Task: estimate the HSE06 result for ordered Al0.5Ga0.5B5N5As (P1) (remark: doubtful: it includes the strain energy of another functional's geometry).
Answer: mixing energy relative to AlB5N5As and GaB5N5As in the Cm structure -4.249 meV/atom